DFT results

| formula | case | functional | remark | result |
|---|---|---|---|---|
| decomposition of NH$_{3}$* to NH$_{2}$* + H* on the (110) surface of molybdenum precovered with ethylbenzene at 1.7 molecules per square nanometer | 1.75 nm² cell, PhEt: ethylbenzene | harmonic transition-state theory on r²SCAN+rVV10//rev-vdW-DF2 | the same calculation in rev-vdW-DF2 missed its lab check on clean surfaces' barriers; the search may have missed a lower arrangement of the layer | base-10 logarithm of the forward reaction rate constant in s⁻¹ at 200 °C 6.7; base-10 logarithm of the forward reaction rate constant in s⁻¹ at 300 °C 7.7; base-10 logarithm of the forward reaction rate constant in s⁻¹ at 400 °C 8.4; log10 k$_{b}$ (s⁻¹ per site, unit coverages) at 300 °C -1.9 |
| reaction Ru(hfac)2(CO)2* + O* → Ru(hfac)(CO)2* + CF3C(O)2CHC(CF3)O* on Ru(0001) | hfac: hexafluoroacetylacetonate | harmonic transition-state theory on r²SCAN+rVV10//rev-vdW-DF2 | the same calculation in rev-vdW-DF2 missed its lab check on barriers; only an estimate, as no saddle converged | common logarithm of the rate constant of the forward reaction in s⁻¹ per site, at 200 °C and unit coverages -7.9; common logarithm of the rate constant of the forward reaction in s⁻¹ per site, at 300 °C and unit coverages -3.7; common logarithm of the rate constant of the forward reaction in s⁻¹ per site, at 400 °C and unit coverages -0.8; log10 k$_{b}$ (s⁻¹ per site, unit coverages) at 300 °C -8.1 |